Task: estimate the MACE-MPA-0 (machine-learned potential) result for Pt4Pd6LiAu in I4/mmm.
Answer: volume 15.5 Å³/atom

Task: estimate the r2SCAN+rVV10 result for GeS2 in No. 137.
Answer: energy relative to the I-42d structure 25.94 meV/atom